Simulation summary

Q: What does r²SCAN+U+rVV10 give for CuNiF₂ in R3̄m, #166?
A: The sunlight absorbed by an opaque piece is 56 %, the daylight through a 10 nm film is 73 %, the width of hyperbolic range is 1.31 eV and the mean interband ε2 from 800 to 2500 nm is 2.1.

Task: estimate the r2SCAN result for Ba₃Zn₂Ge₃ in Cmcm, #63.
Answer: sunlight absorbed by an opaque piece 49 %, daylight through a 10 nm film 18 %, width of hyperbolic range 0.00 eV and mean interband ε2 from 800 to 2500 nm 14

Task: estimate the r2SCAN result for SnGe in F-43m.
Answer: sunlight absorbed by an opaque piece 54 %, daylight through a 10 nm film 30 % and mean interband ε2 from 800 to 2500 nm 8.0

Q: What does r²SCAN+rVV10 give for AISe (AgInSe₂) in R3m, #160?
A: The sunlight absorbed by an opaque piece is 77 %, the daylight through a 10 nm film is 65 %, the width of hyperbolic range is 0.04 eV and the mean interband ε2 from 800 to 2500 nm is 2.6.